Relaxed structures from a DFT study of N on Si's site at the perfect screw dislocation in Si (Fd-3m)

They can include metastable forms and reference structures, such as a clean host or a free molecule. Learned potentials proposed many of the starting structures, and made any amorphous part.

The defect in the dipole's cell (NSi575, charge +1, net moment 1 μB), relaxed in r2SCAN:
576
Lattice="20.3435 -18.8596 1.9249 19.8426 18.8596 -1.9245 0 0 15.3992" pbc="T T T"
Si 28.89 9.808 -0.96
Si 13.283 8.965 -0.687
Si 26.657 9.066 -0.739
Si 24.432 5.933 -0.556
Si 13.277 6.609 -0.626
Si 15.502 9.772 -0.553
Si 24.414 13.006 -0.58
Si 17.762 5.879 -0.469
Si 19.979 6.685 -0.464
Si 19.973 9.042 -0.501
Si 22.197 9.838 -0.545
Si 15.502 12.13 -0.517
Si 22.191 12.199 -0.489
Si 17.721 12.933 -0.446
Si 17.79 3.524 -0.33
Si 17.699 15.289 -0.311
Si 19.911 16.103 -0.294
Si 13.58 -0.452 0.048
Si 15.747 0.365 -0.03
Si 39.052 0.385 0.01
Si 19.845 18.456 -0.043
Si 5.595 0.441 0.079
Si 26.424 -0.139 0.204
Si 28.675 0.549 0.31
Si 24.657 -3.489 0.4
Si 13.511 -2.812 0.361
Si 5.484 2.786 0.359
Si 34.512 3.472 0.392
Si 32.288 2.65 0.519
Si 11.324 -3.703 0.644
Si 26.801 -2.534 0.647
Si 7.716 3.51 0.61
Si 11.31 -6.023 0.718
Si 7.708 5.885 0.707
Si 29.977 6.62 0.841
Si 29.142 -9.025 0.928
Si 29.139 -6.658 0.856
Si 30.003 8.993 0.916
Si 9.057 -6.691 1.041
Si 9.924 9.019 0.978
Si 9.923 6.654 1.053
Si 31.356 -5.898 1.197
Si 27.657 3.567 1.225
Si 27.714 5.917 1.156
Si 12.16 9.761 1.196
Si 25.547 9.844 1.231
Si 31.348 -3.524 1.298
N 25.295 0.714 1.329
Si 12.203 2.678 1.349
Si 14.408 5.845 1.344
Si 25.547 12.21 1.295
Si 6.765 -2.666 1.376
Si 25.459 2.524 1.4
Si 16.63 6.646 1.433
Si 23.327 6.694 1.386
Si 16.624 9.003 1.387
Si 23.322 9.055 1.364
Si 18.845 9.806 1.425
Si 14.378 12.913 1.397
Si 4.546 -3.489 1.498
Si 33.578 -2.799 1.539
Si 14.424 3.486 1.489
Si 21.103 5.905 1.466
Si 18.838 12.163 1.473
Si 21.057 12.964 1.459
Si 10.29 -0.55 1.605
Si 18.92 2.741 1.625
Si 21.13 3.549 1.591
Si 21.028 15.32 1.604
Si 33.443 -0.455 1.816
Si 23.73 -0.133 1.78
Si 2.193 0.416 1.905
Si 12.411 0.354 1.882
Si 19.013 0.391 1.896
Si 35.676 0.36 1.913
Si 16.802 -0.428 1.952
Si 6.676 -0.34 2.026
Si 19.152 -16.121 2.183
Si 21.364 -15.304 2.203
Si 21.391 -3.428 2.212
Si 16.843 -2.782 2.186
Si 21.346 -12.947 2.335
Si 19.132 -6.653 2.341
Si 14.628 -3.59 2.29
Si 23.642 -2.55 2.255
Si 35.646 2.704 2.267
Si 4.358 3.576 2.285
Si 16.882 -12.209 2.374
Si 23.564 -12.144 2.411
Si 16.889 -9.843 2.425
Si 23.568 -9.784 2.445
Si 19.116 -9.024 2.384
Si 14.632 -5.949 2.421
Si 21.362 -5.816 2.353
Si 14.656 -13.022 2.465
Si 25.796 -6.624 2.526
Si 10.158 -2.774 2.511
Si 12.4 -9.11 2.621
Si 25.787 -8.979 2.587
Si 12.414 -6.755 2.629
Si 28.032 -3.49 2.627
Si 31.114 3.46 2.555
Si 28.03 -5.858 2.724
Si 8.811 2.868 2.656
Si 31.133 5.828 2.692
Si 28.732 0.524 2.807
Si 8.711 0.561 2.931
Si 28.89 9.814 2.893
Si 7.937 -5.87 3.031
Si 11.056 5.85 3.046
Si 32.506 -6.748 3.117
Si 28.856 2.83 3.079
Si 26.662 6.688 3.136
Si 26.661 9.051 3.13
Si 7.949 -3.5 3.152
Si 30.245 -2.782 3.247
Si 11.059 3.483 3.183
Si 13.281 6.634 3.23
Si 13.275 8.997 3.17
Si 24.467 5.842 3.265
Si 19.97 9.033 3.346
Si 15.502 9.781 3.297
Si 22.195 9.83 3.301
Si 15.495 12.138 3.333
Si 24.41 12.996 3.258
Si 24.474 3.45 3.374
Si 17.756 5.871 3.378
Si 19.976 6.676 3.382
Si 22.189 12.19 3.358
Si 17.714 12.941 3.405
Si 34.71 -3.59 3.454
Si 3.394 -2.719 3.479
Si 15.566 2.699 3.467
Si 22.237 2.776 3.549
Si 17.782 3.514 3.513
Si 17.691 15.299 3.543
Si 36.921 -2.785 3.553
Si 19.903 16.107 3.562
Si 22.458 0.439 3.728
Si 3.239 -0.378 3.821
Si 20.221 -0.386 3.796
Si 36.861 -0.43 3.785
Si 15.62 0.357 3.824
Si 39.07 0.384 3.834
Si 19.824 18.459 3.83
Si 13.392 -0.458 3.928
Si 26.884 -0.519 3.922
Si 5.405 0.436 3.898
Si 32.462 0.351 3.865
Si 22.491 -16.092 4.102
Si 18.022 -15.344 4.139
Si 17.983 -3.553 4.118
Si 20.202 -2.732 4.095
Si 30.334 -0.56 4.147
Si 13.496 -2.803 4.207
Si 5.47 2.796 4.211
Si 34.501 3.483 4.249
Si 18.005 -12.985 4.278
Si 24.685 -12.929 4.338
Si 20.225 -12.174 4.268
Si 20.227 -9.812 4.31
Si 15.768 -6.721 4.33
Si 22.456 -6.639 4.301
Si 17.99 -5.911 4.255
Si 24.698 -3.463 4.257
Si 13.525 -12.251 4.432
Si 15.758 -9.081 4.364
Si 22.448 -9.004 4.353
Si 24.676 -5.833 4.406
Si 32.275 2.675 4.389
Si 26.909 -12.149 4.512
Si 13.536 -9.895 4.499
Si 26.911 -9.794 4.527
Si 11.263 -3.53 4.456
Si 26.951 -2.772 4.515
Si 7.655 3.685 4.497
Si 11.268 -5.907 4.552
Si 7.667 6.004 4.574
Si 29.149 -6.688 4.716
Si 30.013 6.643 4.684
Si 29.141 -9.045 4.777
Si 9.928 9.024 4.835
Si 30.019 9.008 4.759
Si 9.051 -6.679 4.896
Si 9.92 6.666 4.901
Si 31.402 -6.028 5.034
Si 27.799 5.871 5.024
Si 31.415 -3.71 5.109
Si 27.8 3.495 5.126
Si 12.158 9.773 5.076
Si 25.534 9.858 5.072
Si 25.533 12.215 5.144
Si 6.773 -2.697 5.196
Si 12.211 2.651 5.226
Si 14.406 5.833 5.191
Si 23.337 6.654 5.205
Si 16.624 9.001 5.235
Si 23.325 9.027 5.193
Si 4.551 -3.505 5.335
Si 25.579 2.743 5.347
Si 14.432 3.469 5.34
Si 21.102 5.904 5.312
Si 16.629 6.641 5.282
Si 18.847 9.805 5.272
Si 18.841 12.164 5.318
Si 14.381 12.912 5.258
Si 21.063 12.969 5.305
Si 33.596 -2.815 5.386
Si 21.114 3.553 5.45
Si 21.038 15.328 5.449
Si 8.691 0.531 5.454
Si 18.91 2.738 5.469
Si 33.643 -0.456 5.694
Si 6.571 -0.373 5.732
Si 16.83 -0.428 5.731
Si 23.469 -0.373 5.745
Si 19.04 0.387 5.681
Si 25.689 0.409 5.689
Si 2.189 0.415 5.804
Si 35.811 0.36 5.768
Si 12.305 0.324 5.872
Si 19.158 -16.124 6.026
Si 21.37 -15.313 6.047
Si 16.846 -2.778 6.018
Si 14.631 -3.589 6.129
Si 21.31 -3.522 6.059
Si 23.526 -2.713 6.114
Si 35.662 2.701 6.106
Si 4.353 3.575 6.142
Si 21.35 -12.955 6.182
Si 16.876 -12.213 6.225
Si 19.101 -9.047 6.234
Si 19.102 -6.688 6.192
Si 21.322 -5.88 6.203
Si 14.652 -13.018 6.323
Si 23.569 -12.152 6.26
Si 16.878 -9.853 6.276
Si 23.565 -9.795 6.292
Si 14.64 -5.946 6.258
Si 12.408 -9.092 6.442
Si 25.791 -9.017 6.431
Si 12.414 -6.733 6.428
Si 25.792 -6.657 6.372
Si 8.819 2.754 6.364
Si 31.114 3.476 6.435
Si 28.058 -3.583 6.513
Si 10.167 -2.886 6.501
Si 28.028 -5.926 6.603
Si 31.131 5.846 6.552
Si 30.348 -0.593 6.674
Si 28.893 9.811 6.738
Si 10.272 -0.579 6.778
Si 7.92 -5.87 6.887
Si 11.037 5.849 6.894
Si 26.654 6.719 6.946
Si 32.504 -6.733 7.019
Si 7.918 -3.502 7.029
Si 30.284 -2.901 6.968
Si 11.027 3.479 7.007
Si 13.282 8.964 7.017
Si 26.658 9.068 6.956
Si 28.908 2.746 7.074
Si 24.443 5.908 7.142
Si 13.276 6.608 7.075
Si 15.501 9.772 7.148
Si 22.204 9.824 7.137
Si 24.415 13.003 7.115
Si 17.765 5.876 7.226
Si 19.984 6.683 7.231
Si 19.975 9.04 7.195
Si 15.5 12.131 7.186
Si 22.194 12.189 7.2
Si 34.706 -3.593 7.313
Si 3.413 -2.72 7.322
Si 15.58 2.706 7.324
Si 24.453 3.552 7.263
Si 17.719 12.935 7.254
Si 36.915 -2.783 7.415
Si 22.236 2.766 7.384
Si 17.789 3.52 7.365
Si 17.696 15.291 7.391
Si 19.908 16.105 7.407
Si 32.382 0.315 7.572
Si 15.76 0.363 7.648
Si 22.291 0.415 7.616
Si 13.588 -0.451 7.734
Si 3.366 -0.376 7.68
Si 20.091 -0.4 7.671
Si 26.668 -0.388 7.741
Si 36.859 -0.433 7.685
Si 39.05 0.386 7.709
Si 19.84 18.458 7.659
Si 5.592 0.441 7.78
Si 20.168 -2.75 7.946
Si 22.484 -16.09 7.963
Si 18.03 -15.34 7.983
Si 17.955 -3.56 7.969
Si 28.78 0.526 7.998
Si 18.008 -12.984 8.124
Si 20.227 -12.178 8.114
Si 17.972 -5.918 8.106
Si 24.653 -3.505 8.104
Si 13.514 -2.81 8.054
Si 5.482 2.787 8.06
Si 34.516 3.468 8.09
Si 24.685 -12.928 8.198
Si 20.223 -9.821 8.158
Si 15.752 -9.081 8.215
Si 22.443 -9.017 8.203
Si 15.752 -6.722 8.182
Si 22.441 -6.659 8.152
Si 32.298 2.643 8.213
Si 13.521 -12.233 8.287
Si 13.524 -9.867 8.348
Si 24.664 -5.863 8.254
Si 11.326 -3.702 8.339
Si 26.874 -2.708 8.285
Si 7.715 3.51 8.311
Si 26.901 -12.13 8.411
Si 26.907 -9.78 8.408
Si 11.312 -6.021 8.414
Si 7.707 5.885 8.41
Si 30.014 6.668 8.542
Si 29.148 -9.054 8.645
Si 29.155 -6.7 8.587
Si 30.023 9.027 8.616
Si 9.059 -6.689 8.738
Si 9.921 9.019 8.701
Si 9.921 6.653 8.765
Si 31.365 -5.911 8.904
Si 27.748 3.682 8.937
Si 27.762 6.001 8.86
Si 12.16 9.758 8.902
Si 25.548 9.846 8.928
Si 31.364 -3.536 9.01
Si 12.203 2.677 9.048
Si 14.409 5.843 9.042
Si 25.548 12.212 8.993
Si 6.766 -2.667 9.074
Si 16.631 6.644 9.129
Si 23.323 6.703 9.075
Si 16.626 9.002 9.085
Si 23.32 9.061 9.054
Si 18.846 9.807 9.12
Si 14.377 12.911 9.103
Si 4.546 -3.491 9.195
Si 33.589 -2.807 9.246
Si 25.564 2.788 9.202
Si 14.423 3.483 9.186
Si 21.102 5.907 9.164
Si 18.838 12.164 9.17
Si 21.06 12.96 9.152
Si 10.297 -0.55 9.301
Si 18.912 2.738 9.323
Si 21.121 3.55 9.293
Si 21.03 15.317 9.3
Si 33.461 -0.462 9.522
Si 16.785 -0.429 9.644
Si 23.339 -0.38 9.6
Si 2.189 0.417 9.607
Si 12.421 0.353 9.576
Si 18.987 0.388 9.588
Si 25.502 0.435 9.567
Si 35.686 0.358 9.616
Si 6.678 -0.341 9.724
Si 19.15 -16.121 9.881
Si 21.362 -15.305 9.902
Si 21.286 -3.535 9.909
Si 16.84 -2.782 9.882
Si 21.343 -12.948 10.035
Si 19.092 -6.697 10.04
Si 14.627 -3.586 9.987
Si 23.495 -2.72 9.96
Si 35.648 2.703 9.967
Si 4.357 3.578 9.986
Si 16.877 -12.221 10.073
Si 23.562 -12.145 10.112
Si 16.875 -9.86 10.125
Si 23.564 -9.786 10.145
Si 19.097 -9.055 10.083
Si 14.636 -5.943 10.119
Si 21.31 -5.89 10.052
Si 14.654 -13.027 10.164
Si 25.791 -6.624 10.227
Si 10.163 -2.774 10.209
Si 12.416 -9.091 10.32
Si 25.784 -8.98 10.288
Si 12.421 -6.742 10.328
Si 28.038 -3.493 10.33
Si 31.148 3.479 10.255
Si 28.026 -5.86 10.433
Si 8.812 2.866 10.357
Si 31.15 5.845 10.393
Si 28.794 0.563 10.516
Si 8.716 0.559 10.629
Si 28.895 9.827 10.595
Si 7.939 -5.869 10.73
Si 11.059 5.845 10.749
Si 32.506 -6.751 10.827
Si 28.9 2.868 10.781
Si 26.661 6.714 10.844
Si 26.664 9.072 10.835
Si 7.952 -3.499 10.85
Si 30.246 -2.771 10.945
Si 11.06 3.479 10.885
Si 13.283 6.632 10.93
Si 13.278 8.995 10.872
Si 24.435 5.937 11
Si 19.969 9.038 11.043
Si 15.504 9.779 10.998
Si 22.193 9.835 10.996
Si 15.498 12.136 11.035
Si 24.412 12.996 10.957
Si 24.444 3.586 11.112
Si 17.754 5.871 11.076
Si 19.971 6.682 11.077
Si 22.189 12.193 11.053
Si 17.716 12.94 11.105
Si 34.708 -3.592 11.165
Si 3.396 -2.72 11.178
Si 15.561 2.698 11.166
Si 22.236 2.775 11.236
Si 17.774 3.513 11.211
Si 17.693 15.298 11.245
Si 36.919 -2.785 11.259
Si 19.905 16.104 11.261
Si 3.24 -0.379 11.52
Si 20.1 -0.398 11.541
Si 36.856 -0.431 11.496
Si 26.768 -0.328 11.451
Si 15.62 0.356 11.529
Si 22.282 0.424 11.5
Si 39.067 0.384 11.54
Si 19.826 18.457 11.531
Si 13.393 -0.458 11.63
Si 5.407 0.436 11.596
Si 32.48 0.351 11.57
Si 22.489 -16.091 11.803
Si 18.023 -15.345 11.84
Si 17.959 -3.565 11.824
Si 20.168 -2.749 11.803
Si 13.501 -2.803 11.909
Si 30.358 -0.547 11.852
Si 5.47 2.796 11.911
Si 18.003 -12.987 11.979
Si 24.685 -12.926 12.04
Si 20.224 -12.177 11.97
Si 20.221 -9.818 12.012
Si 15.76 -6.724 12.033
Si 22.442 -6.65 12.003
Si 17.978 -5.921 11.959
Si 24.642 -3.476 11.951
Si 34.511 3.486 11.953
Si 13.537 -12.243 12.134
Si 15.758 -9.082 12.066
Si 22.443 -9.011 12.056
Si 24.662 -5.839 12.107
Si 26.855 -2.644 12.103
Si 32.289 2.676 12.092
Si 26.908 -12.144 12.213
Si 13.54 -9.889 12.2
Si 26.909 -9.788 12.23
Si 11.267 -3.526 12.158
Si 7.656 3.685 12.196
Si 11.272 -5.901 12.253
Si 7.668 6.005 12.273
Si 29.129 -6.645 12.441
Si 30.016 6.649 12.383
Si 29.129 -9.016 12.492
Si 9.926 9.03 12.533
Si 30.02 9.013 12.46
Si 9.055 -6.669 12.598
Si 9.92 6.67 12.6
Si 31.394 -6.016 12.736
Si 27.799 5.881 12.723
Si 31.397 -3.698 12.816
Si 27.797 3.507 12.821
Si 12.157 9.778 12.774
Si 25.532 9.866 12.78
Si 25.533 12.222 12.848
Si 6.776 -2.698 12.895
Si 12.214 2.647 12.927
Si 14.408 5.831 12.891
Si 23.309 6.709 12.93
Si 16.626 9 12.935
Si 23.312 9.066 12.908
Si 4.554 -3.505 13.034
Si 25.555 2.803 13.037
Si 14.432 3.467 13.042
Si 21.09 5.917 13.009
Si 16.63 6.64 12.982
Si 18.848 9.805 12.972
Si 18.843 12.164 13.018
Si 14.38 12.914 12.958
Si 21.065 12.968 13.005
Si 33.584 -2.812 13.093
Si 21.1 3.565 13.128
Si 21.041 15.326 13.148
Si 8.693 0.53 13.152
Si 18.899 2.742 13.166
Si 33.626 -0.455 13.415
Si 6.573 -0.373 13.43
Si 23.453 -0.356 13.424
Si 18.997 0.392 13.43
Si 25.664 0.473 13.38
Si 16.803 -0.429 13.46
Si 2.191 0.414 13.504
Si 35.799 0.359 13.481
Si 12.307 0.322 13.576
Si 19.158 -16.123 13.729
Si 21.371 -15.311 13.75
Si 16.843 -2.78 13.732
Si 14.629 -3.59 13.837
Si 21.3 -3.517 13.763
Si 23.51 -2.696 13.817
Si 35.664 2.702 13.812
Si 4.354 3.576 13.841
Si 21.351 -12.952 13.884
Si 16.879 -12.211 13.928
Si 19.101 -9.045 13.937
Si 19.1 -6.686 13.895
Si 21.319 -5.875 13.906
Si 14.656 -13.016 14.026
Si 23.57 -12.146 13.963
Si 16.879 -9.851 13.979
Si 23.567 -9.787 13.996
Si 14.64 -5.946 13.963
Si 12.409 -9.09 14.144
Si 25.794 -9.002 14.132
Si 12.414 -6.732 14.132
Si 25.787 -6.637 14.071
Si 8.82 2.753 14.063
Si 31.114 3.476 14.132
Si 27.964 -3.392 14.2
Si 10.169 -2.884 14.203
Si 27.985 -5.794 14.296
Si 31.126 5.842 14.25
Si 30.276 -0.574 14.377
Si 10.271 -0.579 14.481
Si 7.921 -5.866 14.59
Si 11.04 5.846 14.588
Si 26.648 6.716 14.648
Si 32.5 -6.727 14.717
Si 7.919 -3.499 14.731
Si 30.245 -2.877 14.66
Si 11.028 3.477 14.705
Si 28.905 2.748 14.768
Si 34.704 -3.591 15.013
Si 3.416 -2.721 15.02
Si 15.581 2.706 15.028
Si 24.429 3.582 14.952
Si 36.914 -2.783 15.115
Si 22.223 2.789 15.055
Si 32.332 0.326 15.279
Si 22.341 0.447 15.323
Si 3.369 -0.377 15.378
Si 20.129 -0.386 15.39
Si 36.859 -0.433 15.389
Si 22.485 -16.09 15.663
Si 18.032 -15.338 15.687
Si 17.973 -3.551 15.679
Si 20.19 -2.731 15.661
Si 18.011 -12.981 15.827
Si 20.229 -12.172 15.817
Si 17.981 -5.908 15.812
Si 24.688 -12.926 15.898
Si 20.228 -9.813 15.86
Si 15.754 -9.078 15.918
Si 22.447 -9.005 15.906
Si 15.758 -6.718 15.887
Si 22.449 -6.644 15.854
Si 13.518 -12.233 15.988
Si 13.524 -9.868 16.05
Si 24.668 -5.848 15.957
Si 26.903 -12.126 16.109
Si 26.908 -9.774 16.103
